DFT results

crystal, space group, method, theoretical band gap [eV]
Ca2PaN3, Immm, HSE06, 2.38